DFT results

BaTiO3 (Pm-3m) (on the lattice of BaTaO3) was studied in PET-OMat-S (machine-learned potential), where its incompressibility equals 117 GPa. Experiment gives unstrained BaTiO3 (cubic perovskite, Pm-3m) a bulk modulus of 200 GPa.